Formula	Space group	Case	Functional	Remark	Result
TlInB2O6	#148	ε_biax = -1% in the (11-20) plane	r2SCAN	-	cell volume per atom 10.9 Å³/atom
IrCoAl2	#123	ε_biax = +2% in the (001) plane	MS1	-	magnetic moment per atom 0.10 μB per atom
TiB	Pnma	+2.4% biaxial strain in the (010) plane	PBEsol	-	electronic density of states near the Fermi level (within about 0.2 eV) 0.527 states/eV per atom; strain energy E_s 18.72 meV atom⁻¹; average in-plane stress (tensile positive) 11.54 GPa
Ti2CoCuAl4	#166	-	PBEsol	-	cell volume per atom 13.9 Å³/atom
Ti5Cu3Ru2	#156	-	PBEsol	-	enthalpy of formation 0.08 eV per atom
Sr2VO3	#12	-	HISS	-	electron band mass 0.75 m₀
Pb2CdSSe2	#107	ε_biax = +0.8% in the (001) plane	HSE06	-	calculated smallest direct gap 1.418 eV
C2H5NO2	#1	at 4 gigapascals	LDA	-	calculated smallest direct gap 4.699 eV
Pb3SnHf2O9	P4/mmm	at 1.5 GPa	PBEsol	doubtful: two programs disagree under PBEsol	hole conductivity effective mass (directional harmonic mean) 0.484 m₀
Cu2Ni2Al5Si3	#42	-	r2SCAN	-	cell volume per atom 14.4 Å³/atom
MgCdC2N4	#166	cell parameters taken from MgZnC2N4	mBEEF	-	calculated smallest direct gap 3.929 eV
ZrTe3	P4/mmm	-	HSE06	doubtful	electronic density of states near the Fermi level (within about 0.2 eV) 0.759 states/eV per atom; average Fermi velocity 5.980 10⁵ m/s
MnCu5As	P4/mmm	at 10 GPa	PET-OMat-S (machine-learned potential)	-	cell volume per atom 12.9 Å³/atom
MgAu5	#189	-	MACE-MPA-0 (machine-learned potential)	-	cell volume per atom 18.0 Å³/atom
W2MoVTe8	#156	ε_biax = +1.5% in the (0001) plane	r²SCAN+rVV10	-	magnetic moment per atom 0.08 μB per atom
Ta5Zr2	#139	-	PBEsol	-	electronic density of states near the Fermi level (within about 0.2 eV) 1.372 states/eV per atom
Cs2Rb2HgSb2	#166	-	LDA	-	bulk modulus B 16 GPa
Xe	P63/mmc	-	HSEsol	-	electron band mass 0.45 m₀
Rb3TaS4	#217	cell parameters taken from Rb3TaSe4	HSE06	-	calculated smallest direct gap 3.589 eV; hole conductivity effective mass (directional harmonic mean) 1.831 m₀
WMoRu5Ir	P1	-	PBEsol	-	cell volume per atom 13.9 Å³/atom
rutile VO2	P42/mnm	+3.38% shear strain between [110] and [001]	PBEsol+DMFT	-	largest long-lived d-shell local moment in the paramagnetic state 0.674 μB; maximum short-time (τ = 0) d-shell moment 1.582 μB; mass enhancement m*/m 2.032
BaIrRh2In4	#166	-	LDA	doubtful: it includes the strain energy of another functional's geometry	enthalpy of formation -0.33 eV per atom
Rb2CoF4	#139	ε = +2% along [110], all other strain components zero	PBEsol	-	magnetic moment per atom 0.43 μB per atom
C5H4N2O3S2	#2	at 0.5 gigapascals	PET-MAD-S 1.6+D3(BJ) (machine-learned potential)	doubtful: it relaxed to a cell whose proportions differ from the given one's by over 8%	lowest zone-center optical phonon frequency (negative if imaginary) 65.25 cm^-1